Compound  Space group  Case  Theory  Remark  Result
cubic MnO6Sr2Zr  No. 225  La at the Sr position (La_Sr), 1 out of 8  r2SCAN meta-GGA  not the ground state  lattice constant a 7.933 Å; mean distance from the doped site to its 12 nearest neighbours 2.752 Å; change in volume per atom 0.747 %
monoclinic AuSb2Sn4 (100) surface  No. 12  17.8 Å thin film  DFT (PBEsol)  -  surface energy 0.51 J/m²
monoclinic Cs2PbS4Zn2 (010) surface  No. 12  8.1 Å thin film  PBEsol+D3(BJ)  -  ionization potential 4.04 eV
tetragonal AlPt3  No. 140  Co at the Al position (Co_Al), 1 out of 8  HSE06 hybrid DFT  doubtful: the run may have ended in a false, metastable or unconverged electronic or spin state  density of states within about 0.4 eV of the Fermi level 0.426 states/eV per atom; spin polarisation near the Fermi level -5.54 %
tetragonal Cr2N2TiW (110) surface  No. 99  4.1 Å thin film  DFT (PBEsol)  -  work function 4.12 eV
YAgAl  P-62m  -  PET-MAD-S 1.6 (machine-learned potential)  without LO-TO splitting  highest zone-center phonon frequency 244 cm⁻¹
trigonal Au2CoCuSn4 (11-20) surface  No. 156  8.2 Å thin film  HSE06 hybrid DFT  -  computed band gap 0.00 eV
monoclinic Al4W  No. 8  Pb at the Al position (Pb_Al) (site 4 of 7), 1 out of 24  SCAN  -  density of states within about 0.4 eV of the Fermi level 0.248 states/eV per atom
orthorhombic ordered WS1.5Se0.5  No. 44  -  rMS-RPBEl  -  computed widest gap near the Fermi level 1.035 eV; computed gap between filled and empty levels 1.035 eV
orthorhombic BaZn2 (110) surface  No. 74  10.5 Å thin film  HISS  -  work function 2.74 eV
orthorhombic B2CsO6Ta  No. 31  Nb at the Ta position (Nb_Ta), 1 out of 4  HSE06 hybrid DFT  -  computed widest gap near the Fermi level 4.849 eV; computed gap between filled and empty levels 4.849 eV
cubic IrPTe (001) surface  No. 198  9.0 Å thin film  HSE06 hybrid DFT  -  surface energy 1.28 J/m²
rhombohedral Co7Ge3Hf4Si3  No. 160  neutral Co-site vacancy (V_Co) (6-fold site), 34 atoms per supercell  HSE06 hybrid DFT  -  density of states within about 0.4 eV of the Fermi level 0.202 states/eV per atom
orthorhombic Mo2NbReS8  No. 25  P at the S position (P_S) (next to 1 Mo and 2 Re), 1 out of 16  HSE06+D3(BJ)  -  substitution energy 0.21 eV
Fr2Pd3Te4  Fmmm  (110) surface, 8.9 Å film  HSE06 hybrid DFT  -  work function 3.40 eV
orthorhombic AgCu6 (110) surface  No. 71  10.5 Å thin film  r2SCAN+SOC  -  work function 4.71 eV
tetragonal SiTe4Tl2Zn  No. 121  neutral Tl-site vacancy (V_Tl), 32 atoms per supercell  r2SCAN meta-GGA  -  mean outward shift of the defect site's first shell of neighbours -0.085 Å; largest shift of a host atom 0.422 Å
Cs2NbClI5  I4mm  neutral I vacancy (site 1 of 2), 36-atom cell  r2SCAN+SOC  -  density of states within about 0.4 eV of the Fermi level 0.759 states/eV per atom
trigonal GaRh3Sc2  No. 164  neutral Sc-site vacancy (V_Sc) (site 1 of 3), 36 atoms per supercell  r2SCAN+SOC  -  density of states within about 0.4 eV of the Fermi level 0.303 states/eV per atom
orthorhombic Mo3Se8Ti  No. 25  P at the Se position (P_Se) (site 3 of 4), 1 out of 16  DFT-LDA  -  density of states within about 0.4 eV of the Fermi level 0.480 states/eV per atom
Ca5MgSe6  P-62m  -  PET-MAD-S 1.6 (machine-learned potential)  -  formation energy -2.03 eV per atom
tetragonal Ga3Ni4SiY2  No. 115  neutral Ga-site vacancy (V_Ga) (5-fold site), 30 atoms per supercell  HSEsol  -  density of states within about 0.4 eV of the Fermi level 0.472 states/eV per atom
InS3Si  -  atomically thin sheet  DFT (PBEsol)  -  computed band gap 1.99 eV
monoclinic Cd3S2Se2Te2Zn3  No. 8  -  PBEsol+D3(BJ)  -  computed band gap 0.22 eV